LaPb2NbO6 (Amm2) by MACE-MPA-0 (machine-learned potential) → lowest ω_opt(Γ) (< 0 if imaginary) 34.08 cm-1
Al4PAs2Sb (Pmm2) by PBEsol → lowest ω_opt(Γ) (< 0 if imaginary) 64.72 cm-1
LaInTe3 (P3m1) by PBE+D3(BJ) → lowest ω_opt(Γ) (< 0 if imaginary) 24.01 cm-1
trigonal Te (P3221), +2.4% uniaxial strain along [0001] by rev-vdW-DF2 → lowest ω_opt(Γ) (< 0 if imaginary) 76.15 cm-1
WGeSi2O8 (P3) by MACE-MPA-0 (machine-learned potential) → lowest ω_opt(Γ) (< 0 if imaginary) -57.54 cm-1
ZrTiO4 (Cmmm), +1.5% uniaxial deformation along [001], cell otherwise fixed by PET-MAD-S 1.6+D3(BJ) (machine-learned potential) → lowest ω_opt(Γ) (< 0 if imaginary) -225.7 cm-1
SnHgSeTe (Pm) by LDA → lowest ω_opt(Γ) (< 0 if imaginary) 33.08 cm-1
TlPI4 (Cmmm) by PET-OMAD-S (machine-learned potential) → lowest ω_opt(Γ) (< 0 if imaginary) -99.10 cm-1
SrLaZnSbO6 (F-43m) by MACE-MPA-0+D3(BJ) (machine-learned potential) → lowest ω_opt(Γ) (< 0 if imaginary) -226.8 cm-1
FePd3 (Pmmm) by PET-OMat-S (machine-learned potential) → lowest ω_opt(Γ) (< 0 if imaginary) 90.40 cm-1
CaF2-type NiSi2 by PBE → lowest ω_opt(Γ) (< 0 if imaginary) 299.2 cm-1
GdCuAl (P6_3/mmc) by PET-OMat-S (machine-learned potential) → lowest ω_opt(Γ) (< 0 if imaginary) 66.08 cm-1
Hf4WC5 (R-3m) by MACE-MPA-0 (machine-learned potential) → lowest ω_opt(Γ) (< 0 if imaginary) 73.10 cm-1
2H-SiGe, biaxial ε_∥ = +1.2%, (0001) plane by vdW-DF-cx → lowest ω_opt(Γ) (< 0 if imaginary) 62.86 cm-1
wurtzite CdSe (P63mc) by r2SCAN → lowest ω_opt(Γ) (< 0 if imaginary) 33.93 cm-1
ScP2S4Cl (P4/mmm) by PET-MAD-S 1.6 (machine-learned potential) → lowest ω_opt(Γ) (< 0 if imaginary) -224.1 cm-1